{"compound": "α-Al2O3", "space_group": "R-3c", "system": "Ga on Al's site next to Mg on Al's site, charge +2, spin 3/2, about C1 symmetry, nucleus: O with 4 Al at 1.87 to 2.02 Å, 4.59 Å from the atom with the most spin", "method": "PBEsol on HSE06 geometries", "¹⁷O A_iso [MHz]": -4.26, "¹⁷O dipolar hyperfine coupling T (A∥ = a_iso + 2T) [MHz]": -8.71, "nuclear quadrupole coupling constant of ¹⁷O [MHz]": -1.16, "spin density integrated over the atom's Voronoi cell [electrons]": 0.161}
{"compound": "HfO2", "space_group": "Pca21", "system": "Ta on Hf's site next to Zr on Hf's site, charge 0, spin 1/2, about C1 symmetry, nucleus: O with 1 Ta at 2.02 Å, 1 Zr at 2.14 Å and 1 Hf at 2.15 Å, 2.02 Å from the atom with the most spin", "method": "PBEsol on HSE06 geometries", "remark": "the electron may be partly the host's own", "¹⁷O A_iso [MHz]": 4.82, "¹⁷O dipolar hyperfine coupling T (A∥ = a_iso + 2T) [MHz]": -1.49, "nuclear quadrupole coupling constant of ¹⁷O [MHz]": 2.03, "spin density integrated over the atom's Voronoi cell [electrons]": 0.034}
{"compound": "monoclinic ZrO2", "system": "substitutional silver on the zirconium site, charge 0, spin 1/2, about C1 symmetry, nucleus: O with 3 Zr at 2.08 to 2.18 Å, 2.7 Å from the atom with the most spin", "method": "r2SCAN on HSE06 geometries", "remark": "a lower, rearranged state exists; in a test radical the isotropic part was over 25% off the all-electron value", "¹⁷O A_iso [MHz]": -5.00, "¹⁷O dipolar hyperfine coupling T (A∥ = a_iso + 2T) [MHz]": -5.12}